Simulation summary

At the HSE level, orthorhombic hafnium vanadium nitride HfV$_{2}$N$_{2}$ (Immm, orthorhombic) shows a θ$_{D}$ from the mean sound velocity of 575.2 K.
Experiment gives unstrained Cu0.5Ti0.5 (alloy, amorphous) a Debye temperature of 326 K (calorimetric, melt-spun ribbon, from low-temperature T^3 term, pulse calorimetry). At the r²SCAN level, cubic Cu-Ti compound CuTi (Pm$\bar{3}$m, cubic) (in the unit cell of CuHf) shows a θ$_{D}$ from the mean sound velocity of 308.2 K.
At the GFN1-xTB (tight binding) level, Al5P2As2Sb (C2) shows a θ$_{D}$ from the mean sound velocity of 351.0 K.
At the GGA-PBEsol level, rhombohedral magnesium aluminum selenide Mg$_{3}$Al$_{2}$Se$_{6}$ (R3, rhombohedral) shows a θ$_{D}$ from the mean sound velocity of 231.8 K.
At the r²SCAN level, rhombohedral magnesium tungsten oxide Mg$_{3}$WO$_{6}$ (R3, rhombohedral) shows a θ$_{D}$ from the mean sound velocity of 600.0 K.
According to r²SCAN, NbZr2C2 (Immm) has a θ$_{D}$ from the mean sound velocity of 521.2 K.
According to DFT-LDA, rhombohedral zinc scandium oxide ZnSc$_{2}$O (R$\bar{3}$m, rhombohedral) has a θ$_{D}$ from the mean sound velocity of 490.8 K.
At the GGA-PBEsol level, orthorhombic Co-Sn-Al compound CoSnAl$_{2}$ (Cmcm, orthorhombic) shows a θ$_{D}$ from the mean sound velocity of 391.8 K.
At the GGA-PBEsol level, K2ZnCl4 (C2/m) shows a θ$_{D}$ from the mean sound velocity of 212.8 K.
At the GGA-PBEsol level, BaRu2Ga5 (Immm) shows a θ$_{D}$ from the mean sound velocity of 244.3 K.
At the r²SCAN level, triclinic calcium gold fluoride CaAuF$_{5}$ (P$\bar{1}$, triclinic) shows a θ$_{D}$ from the mean sound velocity of 208.0 K.
At the GGA-PBEsol level, tetragonal Ca$_{4}$BiS$_{2}$Cl (I4/mmm, tetragonal) shows a θ$_{D}$ from the mean sound velocity of 311.1 K.
At the GGA-PBEsol level, hexagonal Sc-Au-Ga compound ScAuGa (P$\bar{6}$m2, hexagonal) shows a θ$_{D}$ from the mean sound velocity of 302.3 K.
According to r²SCAN, orthorhombic lanthanum nickel arsenide La$_{2}$NiAs (Pnma, orthorhombic) has a θ$_{D}$ from the mean sound velocity of 238.1 K.
Experimentally, Nb0.5V0.5 (alloy, Im-3m) has a Debye temperature of 305 K (calorimetric). At the GGA-PBEsol level, orthorhombic V-Nb compound VNb (Pmm2, orthorhombic) shows a θ$_{D}$ from the mean sound velocity of 240.3 K.
At the GGA-PBEsol level, monoclinic tantalum zirconium tungsten carbide TaZrW$_{2}$C$_{4}$ (P2/m, monoclinic) shows a θ$_{D}$ from the mean sound velocity of 605.6 K.
According to r²SCAN, tetragonal cesium nickel bromide Cs$_{2}$NiBr$_{5}$ (P4/mmm, tetragonal) has a θ$_{D}$ from the mean sound velocity of 134.1 K.
At the GGA-PBEsol level, V4Pd (Fmmm) (at 12 GPa) shows a θ$_{D}$ from the mean sound velocity of 388.0 K.
At the r²SCAN level, Ti2InGe (P4/mmm) shows a θ$_{D}$ from the mean sound velocity of 310.2 K.
At the r²SCAN level, tetragonal Mn-Ni-In compound MnNi$_{2}$In$_{3}$ (P4/mmm, tetragonal) shows a θ$_{D}$ from the mean sound velocity of 284.3 K.
According to GGA-PBEsol, tetragonal barium calcium oxide Ba$_{4}$CaO$_{5}$ (I4/m, tetragonal) has a θ$_{D}$ from the mean sound velocity of 324.6 K.
At the r²SCAN+D3(BJ) level, monoclinic palladium selenide PdSe$_{2}$ (C2/c, monoclinic) shows a θ$_{D}$ from the mean sound velocity of 260.3 K.
According to PET-OMat-S (machine-learned potential), tetragonal Hf-Pt-Mn compound HfPtMn (I4mm, tetragonal) has a θ$_{D}$ from the mean sound velocity of 246.0 K.
According to GGA-PBEsol, L12-ordered CoPt$_{3}$ has a θ$_{D}$ from the mean sound velocity of 325.0 K.